Simulation summary

Task: estimate the HSE06+D3(BJ) result for an O vacancy near the a-Al2O3/SnO(001) interface (depth in SnO = 2.7 Å, relative to interface 1) (remark: one site in one model; shallow levels aren't counted; includes a wider rearrangement of the stack; a lower state of another sort isn't counted).
Answer: sole stable charge state within the SnO band gap 2 e